DFT-PBEsol run on Mg4N6NbTa [Cm] finished: volume = 13.1 Å³ per atom
DFT-r2SCAN run on FeTi4 [I4/m], under biaxial strain of +1.6% in the (001) plane (remark: without LO-TO splitting) finished: highest zone-center phonon frequency = 274 cm⁻¹